First-principles data

Formula  Space group  Functional  Enthalpy of mixing ΔH$_{mix}$ from the I4/mmm end members BaPd$_2$P$_4$ and BaNi$_2$P$_4$ [meV per atom]
Ba1 Ni1 P4 Pd1  I-4m2  hybrid DFT (HSE06)  19.17